Compound	Case	Theory	Remark	ΔE<sub>diss</sub>(0 K) [eV]
removal of one neutral oxygen atom from TeO<sub>2</sub>F<sub>2</sub>⁺ in vacuum to leave TeOF<sub>2</sub>⁺	-	ωB97M-V//ωB97X-D3(BJ)	not checked against measurements; unsure, as CCSD(T) disagrees	0.61
the gas-phase dissociation LaHEt2⁻ → LaHEt⁻ (rearranged) + C2H5	-	ωB97M-V//ωB97X-D3(BJ)	not checked against measurements	2.41
anion dissociation (InF<sub>2</sub>(OH)⁻ → InF(OH)⁻ + F, gas phase)	-	ωB97M-V//ωB97X-D3(BJ)	not checked against measurements	3.71
the gas-phase dissociation SnH2Br2⁺ → SnH2Br + Br⁺	-	ωB97M-V//ωB97X-D3(BJ)	not checked against measurements	5.03
gas-phase dissociation MoCl5(NHtBu)⁺ (rearranged) → MoCl5 + NHtBu⁺ (rearranged)	-	ωB97M-V//ωB97X-D3(BJ)	not checked against measurements; the ion is at best metastable	-1.77
the gas-phase dissociation Se(SiH3)⁻ → Se⁻ + SiH3	-	ωB97M-V//ωB97X-D3(BJ)	not checked against measurements	3.80
removal of one neutral hydrogen atom from WH<sub>2</sub>Cl<sub>3</sub>⁺ in vacuum to leave WHCl<sub>3</sub>⁺	-	ωB97M-V//ωB97X-D3(BJ)	not checked against measurements	2.11
gas-phase dissociation n-Si4H10⁺ → SiH3SiH2SiH2SiH2⁺ (rearranged) + H	parent molecule: tetrasilane	ωB97M-V//ωB97X-D3(BJ)	not checked against measurements	1.36
unimolecular decomposition of the isolated TaCl<sub>4</sub>(OH) cation to TaCl<sub>4</sub> + OH⁺	-	ωB97M-V//ωB97X-D3(BJ)	not checked against measurements	7.23
the gas-phase dissociation tBu-amd⁺ (rearranged) → CH3C(N)NC(CH3)3 + tBu⁺	parent molecule: the neutral radical of the N,N'-di-tert-butylacetamidinato ligand	ωB97M-V//ωB97X-D3(BJ)	not checked against measurements	4.30
removal of a neutral SiH<sub>3</sub> fragment from SeH(SiH<sub>3</sub>)⁺ in vacuum to leave SeH⁺	-	ωB97M-V//ωB97X-D3(BJ)	not checked against measurements	3.87
gas-phase dissociation ZrF(NMe2)2⁻ → ZrF(NMe2)⁻ + NMe2	-	ωB97M-V//ωB97X-D3(BJ)	not checked against measurements	3.58
gas-phase dissociation SiCl2(SMe2)⁻ (in loosely held pieces) → SiCl(SMe2) + Cl⁻	-	ωB97M-V//ωB97X-D3(BJ)	not checked against measurements	1.50
the gas-phase dissociation SnMe3(CH2tBu)⁺ → SnMe3 + CH2tBu⁺ (rearranged)	-	ωB97M-V//ωB97X-D3(BJ)	not checked against measurements	1.17
anion dissociation (AsCl<sub>2</sub>⁻ → AsCl⁻ + Cl, gas phase)	-	ωB97M-V//ωB97X-D3(BJ)	not checked against measurements; a ground state's spin is unsure	3.63
gas-phase dissociation MoCl3(OiPr)⁻ → MoCl2(OiPr) + Cl⁻	-	ωB97M-V//ωB97X-D3(BJ)	not checked against measurements	2.22
the gas-phase dissociation AsH(OMe)⁻ → As(OMe)⁻ + H	-	ωB97M-V//ωB97X-D3(BJ)	not checked against measurements	2.98
removal of one neutral iodine atom from IrOI<sub>2</sub>⁺ in vacuum to leave IrOI⁺	-	ωB97M-V//ωB97X-D3(BJ)	not checked against measurements; includes a large, rough spin-orbit shift; unsure, as CCSD(T) disagrees; a ground state's spin is unsure; spin-contaminated	2.42
the gas-phase dissociation CH2FCHF2⁺ → CHF2 + CH2F⁺	parent molecule: 1,1,2-trifluoroethane	ωB97M-V//ωB97X-D3(BJ)	not checked against measurements	1.59
the gas-phase dissociation RuHCl2⁺ → RuHCl⁺ + Cl	-	ωB97M-V//ωB97X-D3(BJ)	not checked against measurements	2.52
ZrH<sub>2</sub>(SH) + H⁺ dissociation channel of the isolated, rearranged ZrH<sub>3</sub>(SH)⁺ ion	-	ωB97M-V//ωB97X-D3(BJ)	not checked against measurements	8.40
the gas-phase dissociation InH3(SMe2)⁻ (in loosely held pieces) → InH2(SMe2)⁻ + H	-	ωB97M-V//ωB97X-D3(BJ)	not checked against measurements	2.33
gas-phase dissociation TiEtCl2⁻ (rearranged) → TiEtCl + Cl⁻	-	ωB97M-V//ωB97X-D3(BJ)	not checked against measurements	2.71
gas-phase dissociation GaMe2(NMe2)⁺ → GaMe(NMe2) + CH3⁺	-	ωB97M-V//ωB97X-D3(BJ)	not checked against measurements	5.62
the gas-phase dissociation SnMe3(OPh)⁺ → SnMe2(OPh) + CH3⁺	-	ωB97M-V//ωB97X-D3(BJ)	not checked against measurements	5.40
gas-phase dissociation SiH2(nPr)⁺ → SiH2⁺ + nPr	-	ωB97M-V//ωB97X-D3(BJ)	not checked against measurements	4.76
loss of Cl⁻ from gaseous CoCl<sub>2</sub>(AsH<sub>3</sub>)⁻ to give CoCl(AsH<sub>3</sub>)	-	ωB97M-V//ωB97X-D3(BJ)	not checked against measurements	2.04
unimolecular decomposition AlCl(NiPr<sub>2</sub>)⁻ → NiPr<sub>2</sub> + AlCl⁻ in vacuum	-	ωB97M-V//ωB97X-D3(BJ)	not checked against measurements	3.47
bond cleavage in isolated Si(CF<sub>3</sub>)Cl⁻ giving SiCl + CF<sub>3</sub>⁻	-	ωB97M-V//ωB97X-D3(BJ)	not checked against measurements	2.86
gas-phase dissociation InMe(OH2)⁺ → In(OH2)⁺ + CH3	-	ωB97M-V//ωB97X-D3(BJ)	not checked against measurements	0.56
the gas-phase dissociation SbCl⁻ → Sb + Cl⁻	-	ωB97M-V//ωB97X-D3(BJ)	not checked against measurements	1.13
gas-phase dissociation SnCl2(OMe)⁻ → SnCl(OMe)⁻ + Cl	-	ωB97M-V//ωB97X-D3(BJ)	not checked against measurements	4.54